TiTaNiAu (P4mm) / DFT-r2SCAN / lattice parameter a: 3.195 angstrom / unit cell dimension c: 6.046 angstrom
Mg2Tl (P31m), neutral Tl vacancy (site 1 of 2), 54-atom cell / DFT-r2SCAN / mean outward relaxation of the nearest neighbours around the defect: -0.209 angstrom / largest displacement magnitude among host-lattice atoms: 0.396 angstrom
La6RhP2S3 (C2/m), neutral missing P atom (v(P)), calculated in a cell of 36 atoms / HISS / density of electronic states g(E) within roughly 0.4 eV on either side of the Fermi level: 0.438 states/eV per atom
AlB2N3 (Pm) / r2SCANh / calculated widest band gap in the vicinity of the Fermi level: 4.571 eV / calculated highest occupied to lowest unoccupied eigenvalue gap: 4.571 eV
Pb7Se3Te4 (Cm), neutral Te-on-Pb antisite defect (Te(Pb)) (site 7 of 7), calculated in a cell of 42 atoms / DFT-PBEsol (remark: doubtful: the moment doesn't fit the electron count, so bands are partly filled on this k-mesh) / net magnetic moment of the simulation cell (spin only): 0.657 μB / highest spin moment of any atom: 0.178 μB
Ti2Pd3 (Cmcm), (010) slab, d_slab = 7.0 Å / optPBE-vdW / workfunction: 4.5 eV
Ca3UO6 (R-3), Cd replacing Ca (Cd(Ca)), 1 out of 12 / HISS / calculated widest band gap in the vicinity of the Fermi level: 5.113 eV / calculated highest occupied to lowest unoccupied eigenvalue gap: 5.113 eV
Ti3Se4 (P6_3/m), W replacing Ti (W(Ti)), 1 out of 12 / DFT-HSE06 (remark: doubtful: the average over energy may be far from the value at the Fermi level itself, and can even change the other way) / density of electronic states g(E) within roughly 0.4 eV on either side of the Fermi level: 0.394 states/eV per atom